Simulation summary

- tetragonal Rh$_5$Co (space group No. 123), at 3 GPa: r²SCAN (remark: doubtful: a reported test of magnetic order or of stability may not show what is said of it) largest local spin magnetic moment μ$_{spin}$ 2.174 Bohr magnetons